DFT results

Compound & Space group & Method & Result \\
\hline
rhombohedral C4 Co3 O12 Sr1 & R3, #146 & r²SCAN+U & magnetization 0.16 T \\
hexagonal Ge3 La10 Te3 & P$\bar{6}$2m, #189 & r²SCAN & magnetization 0.073 T; Fermi-level spin polarization 6 % \\
Ti2Rh & Cmcm & r²SCAN & magnetization 0.071 T; Fermi-level spin polarization -11 % \\
rhombohedral Co3 Hf4 Ir1 & R$\bar{3}$m, #166 & r²SCAN & magnetization 0.34 T; Fermi-level spin polarization 62 % \\